DFT results

BaC2 (space group P3121)
functional: r²SCAN
ΔEf: -0.09 eV/atom
experimental value: BaC2 (I4/mmm): formation enthalpy -74.9 kJ/mol, or -0.259 eV/atom (298.15 K)

V2CuO6(110) slab (space group P-1)
functional: r2SCAN+U
ionization potential: 7.40 eV

Pt8Ce (space group R-3m)
functional: r²SCAN
cell volume per atom: 18.3 A^3/atom

CdSc4HfAs6O24 (space group Imm2)
functional: r²SCAN
bulk elastic modulus: 161 GPa